{"formula": "Cr16O23", "sg": "C2", "xc": "r²SCAN+U", "density [g/cm³]": 5.15, "energy above competing phases [meV/atom]": 44}